{"compound": "TlCuF6", "space_group": "R-3", "method": "r2SCAN+U", "computed E_gap [eV]": 2.23}
{"compound": "Li2MnGeO4", "space_group": "Pmn21", "method": "r2SCAN+U", "modulus of rigidity [GPa]": 41, "Young's modulus of elasticity [GPa]": 106}
{"compound": "(10-1)-oriented HfZr2C2 surface", "space_group": "C2/c", "method": "r²SCAN", "E_vac − E_F [eV]": 3.23}
{"compound": "MnFeSi2", "space_group": "P21", "method": "OFR2", "heat of formation [eV/atom]": -0.42}
{"compound": "Rh2TeO6", "space_group": "Pnnm", "method": "Boltzmann equation in r2SCAN+U", "relative contribution of phonon coherences to the lattice thermal conductivity at 300 K (BTE, r2SCAN+U) [%]": 1.00, "ratio of maximum to minimum directional lattice thermal conductivity at 300 K from the Boltzmann transport equation with r2SCAN+U": 1.49, "κ_lat along the lowest-conductivity axis (T = 300 K, BTE, r²SCAN+U) [W m⁻¹ K⁻¹]": 27.79, "mean relative phonon linewidth at 300 K (BTE, r2SCAN+U) [%]": 0.70, "average lattice thermal conductivity at 300 K (r2SCAN+U) [W m⁻¹ K⁻¹]": 34.09}
{"compound": "(103)-oriented CdBeO2 surface", "space_group": "I-42d", "method": "r²SCAN", "surface energy γ [J m⁻²]": 1.23}
{"compound": "Nb2AsO6F", "space_group": "Imma", "method": "G0W0 with spin-orbit coupling", "computed E_gap [eV]": 2.89}
{"compound": "Sr2OI2", "space_group": "Ibam", "method": "HSE06", "computed E_gap [eV]": 4.36}
{"compound": "pyrochlore lanthanum cerate", "method": "r2SCAN+rVV10", "heat of formation [eV/atom]": -3.73}
{"compound": "dimolybdenum pentoxide", "space_group": "I-4", "method": "r2SCAN+U", "modulus of rigidity [GPa]": 56, "Young's modulus of elasticity [GPa]": 148}
{"compound": "Bi3FeO7", "space_group": "P21", "method": "Boltzmann equation in r2SCAN+U", "remark": "without scattering by spins", "ratio of maximum to minimum directional lattice thermal conductivity at 300 K from the Boltzmann transport equation with r2SCAN+U": 1.37, "κ_lat along the lowest-conductivity axis (T = 300 K, BTE, r²SCAN+U) [W m⁻¹ K⁻¹]": 1.58, "average lattice thermal conductivity at 300 K (r2SCAN+U) [W m⁻¹ K⁻¹]": 1.90}
{"compound": "RbInTe2", "space_group": "I4/mcm", "method": "r²SCAN", "net magnetization [μB per atom]": 0.00}
{"compound": "TaWS4", "space_group": "P-6m2", "method": "rev-vdW-DF2", "net magnetization [μB per atom]": 0.00}
{"compound": "La6FeTl2", "space_group": "P-62m", "system": "gap: HSE06", "method": "r2SCAN+rVV10, with independent particles", "thickness giving an optical density (OD) of 3 at a wavelength of 193 nm [nm]": 58, "n (film, λ = 193 nm)": 0.97, "Im(ñ) of the film at 193 nm": 1.97}
{"compound": "Pd4Cu", "space_group": "I4/m", "method": "r²SCAN", "net magnetization [μB per atom]": 0.24}
{"compound": "Sc3AgGa2", "space_group": "P-3m1", "system": "(10-10) surface", "method": "r²SCAN", "surface energy γ [J m⁻²]": 1.38}
{"compound": "β-gallium sesquiselenide", "space_group": "Cc", "method": "HSE06", "maximum directional lattice thermal conductivity κ_lat at T = 300 K (BTE with HSE06 force constants) [W m⁻¹ K⁻¹]": 6.32, "HSE06 isotope effect P = κ_pure/κ_nat − 1 on the lattice thermal conductivity at 300 K [%]": 1.94}
{"compound": "BaAg2SnS4", "space_group": "I222", "method": "crystal optics for second-harmonic generation (r2SCAN+rVV10's bands, shifted to HSE06's gap)", "shortest wavelength generated by phase-matched frequency doubling [nm]": 1015, "1550 nm birefringence": 0.215}
{"compound": "Tm2CdPb3", "space_group": "Cmmm", "method": "r²SCAN", "density ρ [g cm⁻³]": 11.29, "E_compound − E_competing phases [meV atom⁻¹]": 5, "electronic DOS g(E_F) [per eV per atom]": 0.45}
{"compound": "Cu2SiTe3", "space_group": "Cc", "method": "Boltzmann equation in r2SCAN", "κ_L anisotropy (max/min) at 300 K from the r²SCAN phonon BTE": 1.06, "minimum over directions of the lattice thermal conductivity κ_l at 300 K from r2SCAN Boltzmann transport [W m⁻¹ K⁻¹]": 6.12, "average relative linewidth ⟨Γ/ω⟩ at 300 K from the r2SCAN phonon Boltzmann equation [%]": 1.29, "Tr(κ_L)/3 at 300 K from DFT (r2SCAN) and the Boltzmann transport equation [W m⁻¹ K⁻¹]": 6.25}
{"compound": "(010)-oriented MgZr8 surface", "space_group": "Cmcm", "method": "r²SCAN", "surface energy γ [J m⁻²]": 1.70}
{"compound": "antiperovskite Nd3InC", "method": "r²SCAN", "density ρ [g cm⁻³]": 6.87, "E_compound − E_competing phases [meV atom⁻¹]": -39, "electronic DOS g(E_F) [per eV per atom]": 0.30}
{"compound": "Hf5CuPb3", "space_group": "P6_3/mcm", "method": "r²SCAN", "density ρ [g cm⁻³]": 13.77, "E_compound − E_competing phases [meV atom⁻¹]": -13, "atomization energy per atom [eV/atom]": 5.08, "electronic DOS g(E_F) [per eV per atom]": 0.68}
{"compound": "BBN", "space_group": "I4/mmm", "method": "r²SCAN", "heat of formation [eV/atom]": -2.45}